Simulation summary

Within r²SCAN, rhombohedral Sr₄IrO₆ in R3̄c, rhombohedral is found to have an E_above_hull of 0.0 meV atom⁻¹, a cohesion energy of 5.35 eV per atom, a density of 6.51 g/cm3 and a SOC-corrected formation energy of -2.514 eV per atom.
Within r²SCAN+rVV10, orthorhombic TiGeSe₄ in Cmc2₁, orthorhombic is found to have an E_above_hull of 49 meV atom⁻¹, a cohesion energy of 4.05 eV per atom and a density of 5.27 g/cm3.
hexagonal Ba₃V₂O₃S₄ in P6₃, hexagonal was studied in r²SCAN, where its E_above_hull equals 0.0 meV atom⁻¹, its cohesion energy equals 5.40 eV per atom and its density equals 4.27 g/cm3.
Within r²SCAN+rVV10, triclinic C₂₀H₂₈N₈Na₂NiO₆ in P1̄, triclinic is found to have an E_above_hull of 192 meV atom⁻¹, a cohesion energy of 4.65 eV per atom and a density of 1.53 g/cm3.